Computed values

Within DFT-r2SCAN, BaRhSn (space group P213) is found to have an imaginary dielectric function ε_2 (interband only) at 3 eV of 6.5 and an imaginary dielectric function ε_2 (interband only) at 5 eV of 4.5. Within DFT-r2SCAN, NiPd4Zn3 (space group P4/mmm) is found to have an imaginary dielectric function ε_2 (interband only) at 0.5 eV of 63, an imaginary dielectric function ε_2 (interband only) at 0.75 eV of 52, an imaginary dielectric function ε_2 (interband only) at 1 eV of 38, an imaginary dielectric function ε_2 (interband only) at 1.25 eV of 26, an imaginary dielectric function ε_2 (interband only) at 1.5 eV of 23 and an imaginary dielectric function ε_2 (interband only) at 2 eV of 18. GaAu6Sr2Si (space group R-3m) was studied in DFT-r2SCAN, where its imaginary dielectric function ε_2 (interband only) at 0.5 eV equals 56, its imaginary dielectric function ε_2 (interband only) at 0.75 eV equals 43, its imaginary dielectric function ε_2 (interband only) at 1 eV equals 33, its imaginary dielectric function ε_2 (interband only) at 1.25 eV equals 24, its imaginary dielectric function ε_2 (interband only) at 1.5 eV equals 21 and its imaginary dielectric function ε_2 (interband only) at 2 eV equals 13. Within DFT-r2SCAN, Al6ZnAg5 (space group Cmmm) is found to have an imaginary dielectric function ε_2 (interband only) at 0.5 eV of 145, an imaginary dielectric function ε_2 (interband only) at 0.75 eV of 77, an imaginary dielectric function ε_2 (interband only) at 1 eV of 39, an imaginary dielectric function ε_2 (interband only) at 1.25 eV of 24, an imaginary dielectric function ε_2 (interband only) at 1.5 eV of 17 and an imaginary dielectric function ε_2 (interband only) at 2 eV of 9.8. PtPuH6 (space group R-3m) was studied in DFT-r2SCAN, where its imaginary dielectric function ε_2 (interband only) at 3 eV equals 1.6 and its imaginary dielectric function ε_2 (interband only) at 5 eV equals 5.4. Within DFT-r2SCAN, Ga5PdBa2 (space group Cmcm) is found to have an imaginary dielectric function ε_2 (interband only) at 3 eV of 16 and an imaginary dielectric function ε_2 (interband only) at 5 eV of 5.3. Ir2RhTa (space group P4/mmm) was studied in DFT-r2SCAN, where its imaginary dielectric function ε_2 (interband only) at 3 eV equals 37 and its imaginary dielectric function ε_2 (interband only) at 5 eV equals 13. Within r²SCAN+rVV10, Bi2CdSr (space group I4/mmm) is found to have an imaginary dielectric function ε_2 (interband only) at 0.5 eV of 8.7, an imaginary dielectric function ε_2 (interband only) at 0.75 eV of 8.7, an imaginary dielectric function ε_2 (interband only) at 1 eV of 5.7, an imaginary dielectric function ε_2 (interband only) at 1.25 eV of 5.2, an imaginary dielectric function ε_2 (interband only) at 1.5 eV of 6.0 and an imaginary dielectric function ε_2 (interband only) at 2 eV of 13. PdAuAl4 (space group P4/mmm) was studied in DFT-r2SCAN, where its imaginary dielectric function ε_2 (interband only) at 3 eV equals 8.2 and its imaginary dielectric function ε_2 (interband only) at 5 eV equals 5.5. Bi3In2Au4 (space group C2/m) was studied in r²SCAN+rVV10, where its imaginary dielectric function ε_2 (interband only) at 3 eV equals 11 and its imaginary dielectric function ε_2 (interband only) at 5 eV equals 4.7. Pt3IrSr2Si4 (space group P-4m2) was studied in DFT-r2SCAN, where its imaginary dielectric function ε_2 (interband only) at 3 eV equals 7.5 and its imaginary dielectric function ε_2 (interband only) at 5 eV equals 6.1. SnSb11 (space group P3m1) was studied in r²SCAN+rVV10, where its imaginary dielectric function ε_2 (interband only) at 0.5 eV equals 72, its imaginary dielectric function ε_2 (interband only) at 0.75 eV equals 34, its imaginary dielectric function ε_2 (interband only) at 1 eV equals 58, its imaginary dielectric function ε_2 (interband only) at 1.25 eV equals 65, its imaginary dielectric function ε_2 (interband only) at 1.5 eV equals 63 and its imaginary dielectric function ε_2 (interband only) at 2 eV equals 51.